Calculated properties

r2SCAN meta-GGA predicts that the trigonal LiPdGa(01-12) surface (P-3m1, trigonal) has a work function Φ of 4.06 eV.
r2SCAN meta-GGA gives the tetragonal Pd2AgHg(211) surface (P4/mmm, tetragonal) a work function Φ of 4.58 eV.